Computed values

1. La2CuZn4Ga3 in P-4m2: r2SCAN ε2^inter(3 eV) 13, ε2^inter(5 eV) 8.4